Simulation summary

[GGA-PBE] AlScN₂ (R-3m, No. 166): lowest optical phonon at the zone centre (negative if imaginary) = 205.1 cm⁻¹, mean electronic relative permittivity = 7.968